compound, space group, system, functional, remark, result
Sc2ZrGa2, -, "film, in (101) orientation,, about 12 Å thick (on the ordered crystal's own axes), with Al for the outermost Ga", DFT-PBEsol, -, workfunction 3.53 eV
CaAg2Sn2, Fmmm, -, DFT-r2SCAN, -, cell volume per atom 24.5 Å³ per atom
(1 1 0)-oriented TaV4Mo5 surface, P4/mmm, 8.7 Å film, DFT-HSE06, doubtful, density of states within about 0.2 eV of the Fermi energy 0.588 states/eV per atom
K3YCl6, R-3, "neutral point defect Cl_i, 30-atom cell, from the pure elements", r²SCAN+rVV10, doubtful: it includes the strain energy of another functional's geometry, ΔEf 0.43 eV